{"compound": "CuCo3Al2", "space_group": "P4/mmm", "method": "HISS", "near-Fermi-level density of states (DOS, window half-width ≈ 0.2 eV) [states/eV per atom]": 0.208, "spin polarisation near the Fermi level [%]": -14.80, "largest local magnetic moment (spin contribution) [μB]": 1.778}
{"compound": "Pd3In", "space_group": "Pm-3m, No. 221", "method": "vdW-DF3-opt1", "near-Fermi-level density of states (DOS, window half-width ≈ 0.2 eV) [states/eV per atom]": 0.827, "mean carrier speed at the Fermi energy [10⁵ m/s]": 3.492}